Calculated properties

According to DFT (r2SCAN), trigonal Li14Cd2O9 (P-3) has a Vzz(Cd) of -8.71 ×10²¹ V/m² and a ηQ(Cd) of 0.00. At the DFT (r2SCAN) level, rhombohedral SrRh2IrGa4 (R-3m) shows a bulk elastic modulus of 100 GPa. According to DFT (r2SCAN), monoclinic Mg2Ru3Ga5 (C2/c) has a cell volume per atom of 15.4 Å³ per atom. At the DFT (r2SCAN) level, cubic Mg6AlS8 (Fm-3m) shows an Al 3p partial density of states at the Fermi level per eV per Al atom of 0.075 and a S 3p partial density of states at the Fermi level per eV per S atom of 0.97. At the r2SCAN with spin–orbit coupling level, monoclinic C4H3BrClN3 (P2_1/c) shows a valence-band spin splitting Δv of 0.00 meV, a linear-in-k valence-band spin-splitting parameter of 0.00 eV Å, a spin splitting ΔCB of 0.00 meV and a k-linear conduction-band spin-splitting coefficient of 0.00 eV Å. According to DFT (r2SCAN), Mg2InTaO6 (R3) has an occupation n_5s per In atom of 0.5, a centroid of the occupied In 5s PDOS (E_VBM = 0) of -4.90 eV, an occupation n_5p per In atom of 0.7, a centroid of the occupied In 5p PDOS (E_VBM = 0) of -3.24 eV, an occupation n_5d per Ta atom of 2.3 and a centroid of the occupied Ta 5d PDOS (E_VBM = 0) of -3.47 eV. According to DFT (r2SCAN), Ba2Au3Zn4Sn (P-4m2) has a bulk elastic modulus of 62 GPa. At the DFT (r2SCAN) level, hexagonal LaY11 (P6/mmm) shows a ρλ figure of merit along the worst transport axis of 44.5 ×10⁻¹⁶ Ω m². At the DFT (r2SCAN) level, tetragonal Na2BiF6 (P4_2/mnm) shows a mean Bader basin volume V_Bader of Na of 8.2 Å^3, a mean Bader basin volume V_Bader of Bi of 14.9 Å^3 and a mean Bader basin volume V_Bader of F of 17.9 Å^3. At the r2SCAN+rVV10 level, tetragonal AgIn5Se4S4 (P-42m) shows an electron effective mass for density of states calculations of 0.16 m₀, a NC (300 K) of 1.6e+18 cm⁻³, an energy of the next conduction band above the lowest one of 1.44 eV, an effective mass of a hole (m*h) of 1.2 m₀, an effective hole mass for density of states calculations of 4.7 m₀ and a NV (300 K) of 2.5e+20 cm⁻³. At the r2SCAN with spin–orbit coupling level, orthorhombic TiF4 (Pnma) shows a valence-band spin splitting Δv of 0.00 meV, a linear-in-k valence-band spin-splitting parameter of 0.00 eV Å, a spin splitting ΔCB of 0.00 meV and a k-linear conduction-band spin-splitting coefficient of 0.00 eV Å. According to DFT (r2SCAN), monoclinic Nd3Pd5Sn5 (C2/m) has a mean Bader basin volume V_Bader of Nd of 20.0 Å^3, a mean Bader basin volume V_Bader of Pd of 21.2 Å^3 and a mean Bader basin volume V_Bader of Sn of 23.5 Å^3. At the r2SCAN+rVV10 level, monoclinic Cs3RbNp2Se6 (C2/m) shows an E_f of -1.59 eV/atom. According to DFT (r2SCAN), rhombohedral RbYbO2 (R-3m) has a modulus of the oxygen nuclear quadrupole coupling e²Qq/h of 0.379 MHz and a highest nuclear quadrupole resonance frequency of oxygen of 0.114 MHz. According to r2SCAN+U, tetragonal Ba2CuTeO6 (I4/mmm) has a magnitude of the Cu spin magnetic moment with spin-orbit coupling of 0.72 μB. At the r2SCAN+rVV10 level, monoclinic AgTe (C2/m) shows a ρλ figure of merit along the worst transport axis of 64.9 ×10⁻¹⁶ Ω m².